First-principles data

antipolar Hf0.5Zr0.5O2, orthorhombic, SG 61 (Pbca) (coherent with the (111) plane of the polar phase at -2% biaxial strain, in its own most stable orientation, one SQS supercell (Hf16Zr16O64)) was studied in r2SCAN+rVV10, where its mean Bader charge of Hf equals 2.73 e, its mean Bader charge of Zr equals 2.69 e and its mean Bader charge of O equals -1.35 e.
Within r2SCAN+rVV10, Pca2₁ Hf0.5Zr0.5O2:N (3.12% anion-site substitution, 1.56% of O sites vacant for charge compensation) ((001) film, in-plane biaxial strain 0%, a single quasi-random Hf16Zr16O61N2 configuration) is found to have a mean Bader charge of Hf of 2.72 e, a mean Bader charge of Zr of 2.67 e, a mean Bader charge of O of -1.36 e and a mean Bader charge of N of -1.71 e.
tetragonal (P42/nmc) Hf0.5Zr0.5O2 with S on 3.12% of the anion sites (0 GPa, Hf16Zr16O62S2 quasirandom supercell, single configuration) was studied in r2SCAN+rVV10 (remark: the tetragonal cell is distorted, and is tetragonal only on average), where its mean Bader charge of Hf equals 2.72 e, its mean Bader charge of Zr equals 2.67 e, its mean Bader charge of O equals -1.35 e and its mean Bader charge of S equals -1.12 e.
t-HfO2 (P42/nmc) (film constrained in plane to the (111) net of the polar phase, biaxially strained by -1%, in its own energetically favored orientation) was studied in r2SCAN+rVV10, where its mean Bader charge of Hf equals 2.74 e and its mean Bader charge of O equals -1.37 e.
polar orthorhombic (Pca21) Hf0.5Zr0.5O2 with N on 9.38% of the anion sites and compensating vacancies on 4.69% of the O sites (stress-free, one quasi-random Hf16Zr16O55N6 cell) was studied in r2SCAN+rVV10 (remark: a more distorted form of the stress-free polar phase is lower), where its mean Bader charge of Hf equals 2.69 e, its mean Bader charge of Zr equals 2.63 e, its mean Bader charge of O equals -1.36 e and its mean Bader charge of N equals -1.74 e.
Within r2SCAN+rVV10, tetragonal (P42/nmc) Hf0.5Zr0.5O2 with uncompensated vacancies on 3.12% of the O sites (clamped to the polar phase's (111) plane at 0% biaxial strain, in its own lowest orientation, one quasi-random Hf16Zr16O62 cell) is found to have a mean Bader charge of Hf of 2.73 e, a mean Bader charge of Zr of 2.55 e and a mean Bader charge of O of -1.36 e.
undoped tetragonal HfO2 (P42/nmc) with charge-uncompensated vacancies on 3.12% of O sites (Hf32O62 supercell, zero stress) was studied in r2SCAN+rVV10, where its mean Bader charge of Hf equals 2.66 e and its mean Bader charge of O equals -1.37 e.
vacancy-containing Hf0.75Zr0.25O2, antipolar o-phase (Pbca), 1.56% of O lattice sites unoccupied without compensation (0 GPa, Hf24Zr8O63 quasirandom supercell, single configuration) was studied in r2SCAN+rVV10, where its mean Bader charge of Hf equals 2.72 e, its mean Bader charge of Zr equals 2.56 e and its mean Bader charge of O equals -1.36 e.